Relaxed structures from a DFT study of the reaction TiCpCl3* → Ti(cyclo[CCHCHCHCH])Cl3* + H* on Al-terminated Al3Ti(110) precovered with 7.1 CH3 per nm²

They can include metastable forms and reference structures, such as a clean host or a free molecule. Learned potentials proposed many of the starting structures, and made any amorphous part.

A slab (Al66C10H30Ti18), relaxed in rev-vdW-DF2 with the first 48 atoms held:
124
Lattice="10.842 0 0 -2.7105 12.9145 0 0 0 30" pbc="T T F"
Al 1.355 2.152 6
Al 4.066 2.152 6
Al 6.776 2.152 6
Al 9.487 2.152 6
Al -1.355 6.457 6
Al 1.355 6.457 6
Al 4.066 6.457 6
Al 6.776 6.457 6
Al -1.355 10.762 6
Al 1.355 10.762 6
Al 4.066 10.762 6
Al 6.776 10.762 6
Al 0 0 7.355
Ti 2.711 0 7.355
Al 5.421 0 7.355
Ti 8.132 0 7.355
Ti 0 4.305 7.355
Al 2.71 4.305 7.355
Ti 5.421 4.305 7.355
Al 8.132 4.305 7.355
Al 0 8.61 7.355
Ti 2.711 8.61 7.355
Al 5.421 8.61 7.355
Ti 8.131 8.61 7.355
Al 1.355 2.152 8.71
Al 4.066 2.152 8.71
Al 6.776 2.152 8.71
Al 9.487 2.152 8.71
Al -1.355 6.457 8.71
Al 1.355 6.457 8.71
Al 4.066 6.457 8.71
Al 6.776 6.457 8.71
Al -1.355 10.762 8.71
Al 1.355 10.762 8.71
Al 4.066 10.762 8.71
Al 6.776 10.762 8.71
Ti 0 0 10.066
Al 2.711 0 10.066
Ti 5.421 0 10.066
Al 8.132 0 10.066
Al 0 4.305 10.066
Ti 2.71 4.305 10.066
Al 5.421 4.305 10.066
Ti 8.132 4.305 10.066
Ti 0 8.61 10.066
Al 2.711 8.61 10.066
Ti 5.421 8.61 10.066
Al 8.131 8.61 10.066
Al 9.467 6.45 11.282
Al 1.36 10.763 11.282
Al 1.368 2.152 11.443
Al 4.08 2.192 11.37
Al 9.491 2.163 11.418
Al 1.328 6.464 11.434
Al 4.065 6.467 11.442
Al -1.332 10.744 11.45
Al 4.066 10.751 11.431
Al 6.8 10.762 11.428
Al 6.759 2.137 11.46
Al 6.772 6.436 11.473
Ti -0.032 4.295 12.712
Ti 2.677 8.621 12.697
Ti 8.148 8.597 12.731
Ti 0.054 12.904 12.724
Ti 5.463 12.88 12.722
Ti 5.381 4.285 12.838
Al 8.087 4.212 12.947
Al 2.648 4.396 12.896
Al -0.004 8.582 12.915
Al 2.763 12.888 12.892
Al 5.43 8.651 12.956
Al -2.666 12.882 12.968
Al 9.457 6.436 13.844
Al 1.359 10.752 13.848
Al 4.082 2.092 13.98
Al 1.405 2.028 14.249
Al 9.534 2.143 14.185
Al 4.028 6.626 14.209
Al 6.798 10.782 14.243
Al 6.865 1.878 14.262
Al 1.279 6.417 14.258
Al 6.814 6.419 14.277
Al -1.299 10.679 14.268
Al 4.025 10.741 14.257
H 5.15 4.362 15.113
C 4.422 3.542 15.364
H 3.482 4.028 15.659
C 9.463 2.879 16.075
C 6.632 1.451 16.214
C 1.647 1.838 16.244
H 4.863 3.051 16.242
H 8.542 3.46 16.223
H -0.524 3.55 16.241
C 7.26 6.279 16.242
C 0.889 6.396 16.238
C 4.104 7.023 16.187
C -0.815 10.408 16.212
C 3.611 10.602 16.229
C 6.856 11.227 16.214
H 0.152 9.888 16.319
H 5.673 0.942 16.401
H 8.246 5.812 16.397
H 4.998 7.621 16.41
H 2.656 10.087 16.417
H 7.756 11.815 16.444
H 7.441 0.758 16.491
H 2.599 1.337 16.481
H -0.11 5.991 16.466
H 3.227 7.617 16.473
H 5.979 11.822 16.502
H 0.833 1.216 16.648
H 7.296 7.282 16.697
H 0.943 7.414 16.657
H -1.577 9.791 16.712
H 4.397 10.022 16.735
H -0.739 11.372 16.739
H 3.56 11.598 16.69
H 9.496 2.077 16.828
H 1.626 2.806 16.767
H 6.518 5.676 16.789
H 1.626 5.769 16.765
H 4.13 6.116 16.809
H 6.875 10.316 16.834
H 6.702 2.325 16.877
